First-principles data

Crystal	Space group	Method	Result
ZrAgAl	Cmcm, orthorhombic	r²SCAN	real part of the dielectric function at 633 nm 2.9; ε″(633 nm) 26
CdSbAt	P21/m	r2SCAN shifted to the HSE06 gap+SOC	RI (long-wavelength limit) 3.06; clamped-ion dielectric permittivity ε(∞) 9.39; real part of the complex refractive index at 589 nm 3.33; zero-frequency electronic birefringence Δn(0) 0.230; refractive-index anisotropy at 589 nm 0.162; E$_{onset}$ (direct absorption, α = 1/μm) 0.54 eV
CsSn	I4$_{1}$/acd, tetragonal	r²SCAN	r2SCAN E$_{g}$ w/o SOC 0.96 eV
CsMnP$_{4}$O$_{12}$	P2$_{1}$, monoclinic	r2SCAN+U	bulk elastic modulus 36 GPa
VRu$_{3}$Si$_{2}$	P4/mmm, tetragonal	r²SCAN	logarithmic derivative of the magnetic moment with respect to volume 2.31; K 271 GPa
SrMg$_{9}$Cu$_{3}$	C2/m, monoclinic	r²SCAN	Im ε$_{inter}$ at ħω = 0.5 eV 136; Im ε$_{inter}$ at ħω = 0.75 eV 74; Im ε$_{inter}$ at ħω = 1 eV 44; Im ε$_{inter}$ at ħω = 1.25 eV 27; Im ε$_{inter}$ at ħω = 1.5 eV 21; Im ε$_{inter}$ at ħω = 2 eV 13
Cs$_{2}$ScV$_{3}$F$_{12}$	R$\bar{3}$m, rhombohedral	HSE06	theoretical energy gap 0.00 eV
Zr$_{2}$OsSi$_{2}$	P4/mbm, tetragonal	r²SCAN	N(E$_{F}$) with SOC 0.32 per eV per atom; cohesive energy with SOC 6.58 eV atom⁻¹